DFT results

We ran r²SCAN on Ba6Au3Bi [P21/m] and found that its 6p orbital population per Bi atom (occupied states) is 4.9 and its occupied Bi 6p band centre relative to E_F is -1.78 eV. When rhombohedral Sr3Pt7B2 [#166] is calculated with r²SCAN, the mean atoms-in-molecules (AIM) basin volume for Sr is 16.7 Å3, the mean atoms-in-molecules (AIM) basin volume for Pt is 20.9 Å3 and the mean atoms-in-molecules (AIM) basin volume for B is 6.4 Å3. When hexagonal Ti3MnCu2Al3 [#189] is calculated with r²SCAN, the main component V_zz of the EFG tensor at Al is -1.52 ×10²¹ V/m², the Al quadrupolar asymmetry parameter η_Q is 0.66, the size of the Al NMR quadrupolar coupling C_Q is 5.40 MHz and the highest zero-field quadrupole resonance frequency of the Al nuclei is 1.51 MHz. When orthorhombic TlAuS [#51] is calculated with r2SCAN+rVV10, the occupied S 3p band centre relative to the VBM is -3.12 eV. We ran r2SCAN+rVV10 on triclinic PuBr2F4 [#2] and found that its site-resolved magnetic moment (Pu) is 3.69 μB and its site-resolved magnetic moment (Br) is -0.04 μB. We ran r2SCAN+rVV10 on monoclinic C9H7BrN2O4 [#4] and found that its mean atoms-in-molecules (AIM) basin volume for C is 9.0 Å3, its mean atoms-in-molecules (AIM) basin volume for H is 5.2 Å3, its mean atoms-in-molecules (AIM) basin volume for O is 16.7 Å3, its mean atoms-in-molecules (AIM) basin volume for N is 10.9 Å3 and its mean atoms-in-molecules (AIM) basin volume for Br is 36.3 Å3. When tetragonal AlTaO4 [#88] is calculated with HSE06, the calculated E_g^dir is 5.33 eV, the calculated SOC-corrected band gap is 5.28 eV and the calculated lowest direct bandgap including spin-orbit interaction is 5.33 eV. When cubic TiFeRhGa [#216] is calculated with r²SCAN, the 3d orbital population per Ti atom (occupied states) is 2.8, the occupied Ti 3d band centre relative to E_F is -2.81 eV, the 3d orbital population per Fe atom (occupied states) is 7.0, the occupied Fe 3d band centre relative to E_F is -1.87 eV, the 4d orbital population per Rh atom (occupied states) is 8.3 and the occupied Rh 4d band centre relative to E_F is -3.77 eV. When Cu12Ga3Al [P4/mmm] is calculated with r²SCAN, the R(450 nm) is 59 %, the R(550 nm) is 58 %, the R(633 nm) is 68 % and the R(650 nm) is 71 %. We ran r²SCAN on hexagonal La3CoGa5 [#189] and found that its mean atoms-in-molecules (AIM) basin volume for La is 22.9 Å3, its mean atoms-in-molecules (AIM) basin volume for Co is 17.3 Å3 and its mean atoms-in-molecules (AIM) basin volume for Ga is 22.4 Å3. We ran r²SCAN on Pr2B5 [C2/c] and found that its mean atoms-in-molecules (AIM) basin volume for Pr is 22.3 Å3 and its mean atoms-in-molecules (AIM) basin volume for B is 10.6 Å3. When monoclinic PdAs2F8 [#12] is calculated with r2SCAN+rVV10, the mean Bader effective charge Q_B of Pd is 1.21 e, the mean Bader effective charge Q_B of As is 2.10 e and the mean Bader effective charge Q_B of F is -0.68 e. When orthorhombic Nd2Zn5Sn [#63] is calculated with r²SCAN, the absorptive part of the interband relative permittivity at 0.5 eV is 63, the absorptive part of the interband relative permittivity at 0.75 eV is 42, the absorptive part of the interband relative permittivity at 1 eV is 32, the absorptive part of the interband relative permittivity at 1.25 eV is 29, the absorptive part of the interband relative permittivity at 1.5 eV is 26 and the absorptive part of the interband relative permittivity at 2 eV is 17. We ran r²SCAN on tetragonal TiRh4Zn2Ge [#123] and found that its ħω_p (intraband, unscreened) is 3.79 eV, its smallest principal value of unscreened ħω_p is 3.58 eV, its lowest plasmon energy is 13.67 eV, its total solar absorptance of an opaque surface is 48 %, its VLT (10 nm film) is 18 % and its hyperbolic spectral bandwidth Δ(ħω) is 0.00 eV. When La2InGa2 [Cmmm] is calculated with r²SCAN, the mean atomic volume is 26.5 Å3/atom. We ran r2SCAN shifted to the HSE06 gap on orthorhombic Cs2CdSn [#63] and found that its calculated absorption onset energy minus bandgap is 0.38 eV, its energy at which direct absorption first reaches 10 per micrometre is 1.54 eV, its coefficient of direct absorption for 589 nm light is 36 per μm and its ideal PCE at 0.5 μm absorber thickness (direct transitions only) is 17.1 %.